Simulation summary

the RPA on formation and cohesion (on r2SCAN's orbitals) run on NaTlIn4 [Immm, No. 71] finished: cohesive energy E_coh from ACFDT-RPA = 2.25 eV atom⁻¹
DFT (r2SCAN) run on Rh3Si [I-4] finished: E_form = -0.49 eV atom⁻¹
DFT (r2SCAN) run on CaZnUO5 [C2/m, No. 12] finished: E_form = -2.91 eV atom⁻¹
PBEsol+DMFT at 600 K with a fixed double counting, paramagnetic run on HfCoSn [P-62m, No. 189], double counting: fixed, bands: pbesol, kelvin: 600 finished: E_g (DMFT, paramagnetic) = 0.0 eV, DMFT mass renormalization = 1.34, Sommerfeld constant per formula unit calculated within DMFT = 3.0 mJ/(mol K²), largest screened local moment along one axis from paramagnetic DMFT = 0.22 μB, max. local √⟨m_z²⟩ (DMFT) = 1.44 μB
r2SCAN+rVV10 run on CdZn2TeSe2 [Cc] finished: G = 22 GPa, Young modulus = 59 GPa
DFT (r2SCAN) run on Cd3BeCr8S16 [P6_3mc, No. 186] finished: K_0 = 89 GPa
DFT (r2SCAN) run on MoNi4P [Pmma] (remark: the magnetic order is undecided) finished: max. atomic moment = 0.82 μB, magnetic polarization J = 0.15 T, absolute DOS spin polarization at E_F = 18 %, FM stabilisation energy against the most favourable competing order = 1 meV per magnetic atom
hybrid DFT (HSE06) run on BaFe2O4 [Cmc2_1, No. 36] finished: E_form = -2.17 eV atom⁻¹
DFT (r2SCAN) run on Zr4Mo3Tc5 [P-6m2, No. 187] finished: average volume per atom = 17.5 Å^3/atom
DFT (r2SCAN) run on Y3O4 [C2/m, No. 12] finished: density ρ = 5.24 g cm⁻³, energy relative to competing phases = 57 meV per atom, crystal binding energy relative to isolated atoms = 7.02 eV atom⁻¹
r2SCAN+rVV10 run on LiGa2SbSe2 [I-4m2], (101) surface (remark: may be polar) finished: surface formation energy = 0.61 J m-2
DFT (r2SCAN) run on TmPtScO5 [Cm, No. 8] finished: density ρ = 8.48 g cm⁻³, energy relative to competing phases = 101 meV per atom
hybrid DFT (HSE06) run on alpha-BaB2O4 finished: K_HSE06 = 45 GPa, shear modulus calculated with the HSE06 hybrid functional = 17 GPa, modulus of elasticity (HSE06) = 46 GPa; vs experimental value: BaB2O4 (β, R3): shear modulus = 11 GPa, Young's modulus = 30 GPa; BaB2O4 (phase not stated): bulk modulus = 60.6 GPa
DFT (r2SCAN) run on Ir2FeGa [P42/mmc] finished: energy of the lowest non-altermagnetic order relative to the lowest altermagnetic order = -11.9 meV per magnetic atom
DFT (r2SCAN) run on Zn4SbSe2Br [I-42m] finished: density ρ = 5.08 g cm⁻³, crystal binding energy relative to isolated atoms = 2.45 eV atom⁻¹
DFT (r2SCAN) run on Zn2BeO3 [Cmc2_1, No. 36] finished: E_form = -2.06 eV atom⁻¹
r2SCAN+rVV10 run on CuAlN2 [I-42d] finished: density ρ = 4.63 g cm⁻³, energy relative to competing phases = 629 meV per atom, crystal binding energy relative to isolated atoms = 4.59 eV atom⁻¹
DFT (r2SCAN) run on BaZnTi2N4 [Ama2] finished: calculated energy gap = 2.24 eV
HSE06+D3 run on (CH4ON2)2(As4O6) [P42/nmc] finished: calculated lowest direct bandgap = 5.18 eV, density ρ = 2.17 g cm⁻³, energy relative to competing phases = 84 meV per atom
hybrid DFT (HSE06) run on Mg2Cd3Ge5P10 [I-4, No. 82] finished: calculated energy gap = 2.10 eV
SCAN run on CsSi [I4_1/acd, No. 142] finished: E_form = -0.12 eV atom⁻¹
DFT (r2SCAN) run on La4NiAu3 [Pmm2, No. 25] finished: average volume per atom = 26.6 Å^3/atom
DFT (r2SCAN) run on Y2MgPdO5 [P2/c, No. 13] finished: density ρ = 5.33 g cm⁻³, energy relative to competing phases = 99 meV per atom, crystal binding energy relative to isolated atoms = 5.98 eV atom⁻¹
DFT (r2SCAN) run on Li3Nb6O11 [P-3m1, No. 164] finished: G = 65.9 GPa, Young modulus = 168 GPa